First-principles data

| crystal | space group | case | method | remark | result |
|---|---|---|---|---|---|
| B2HfO5 | P21/c, monoclinic | shear strain of +6.75% between the [001] and [010] directions | PBE | doubtful | hole mass (harmonic mean over directions) 3.687 m_e |
| Hf3ZrO8 | Pmm2 | - | PBEsol | doubtful | hole mass (harmonic mean over directions) 1.259 m_e |
| Ba2TiPbO6 | Amm2, orthorhombic | -4.5% uniaxial deformation along [100] | PBEsol | doubtful | hole mass (harmonic mean over directions) 1.241 m_e |
| spinel Na2WO4 | - | under uniaxial strain of -4.5% in the [111] direction, other dimensions fixed | PBEsol | doubtful | hole mass (harmonic mean over directions) 4.334 m_e |
| ordered InTe0.5Se0.5 | Cm, monoclinic | under uniaxial strain of -2.4% in the [100] direction, other dimensions fixed | PBE+D3(BJ) | - | hole mass (harmonic mean over directions) 0.124 m_e; energy relative to the unstrained cell 3.422 meV/atom; uniaxial stress, positive in tension -1.415 GPa |
| SrAl2HfO6 | Imm2, orthorhombic | with the lattice vectors of BaAl2HfO6 | PW91 | - | hole mass (harmonic mean over directions) 1.171 m_e |
| In5GaSe6 | - | 2D sheet, both in-plane lattice constants changed by +0.75% | GLLB-SC | doubtful | hole mass (harmonic mean over directions) 4.847 m_e |
| ordered In0.5Al0.5P | P-4m2, tetragonal | - | RPBE | - | hole mass (harmonic mean over directions) 0.245 m_e |
| Pb2SSe | P21/m | +1.2% uniaxial strain along [001] | PBE | - | hole mass (harmonic mean over directions) 0.140 m_e; energy relative to the unstrained cell 0.616 meV/atom; uniaxial stress, positive in tension 0.601 GPa |
| Cd3Mg4S4Se3 | R3m, rhombohedral | (11-20) in-plane biaxial strain of +1.2% | LDA | - | hole mass (harmonic mean over directions) 0.426 m_e |
| rutile GeO2 | P42/mnm | +1% biaxial strain in the (001) plane | r²SCAN | - | hole mass (harmonic mean over directions) 1.322 m_e; energy relative to the unstrained cell 2.219 meV/atom; mean in-plane stress, positive in tension 3.728 GPa |
| NbS2Cl2 | C2/m, monoclinic | -1.2% uniaxial deformation along [001] | PBE+D3(BJ) | doubtful | hole mass (harmonic mean over directions) 2.140 m_e |
| AlTaO4 | Cmc21, orthorhombic | (001) in-plane biaxial strain of +2.25% | PBE | doubtful | hole mass (harmonic mean over directions) 1.119 m_e |
| Pb2P2O7 | P21/c, monoclinic | (001) in-plane biaxial strain of +4.5% | PBEsol | - | hole mass (harmonic mean over directions) 1.270 m_e; energy relative to the unstrained cell 10.01 meV/atom; mean in-plane stress, positive in tension 2.224 GPa |
| LaSiGeTaO8 | I-4m2 | +1.5% biaxial strain in the (100) plane, other dimensions held | AM05 | doubtful | hole mass (harmonic mean over directions) 0.957 m_e |
| Be3ZnO4 | Amm2 | - | r²SCAN | - | hole mass (harmonic mean over directions) 1.380 m_e |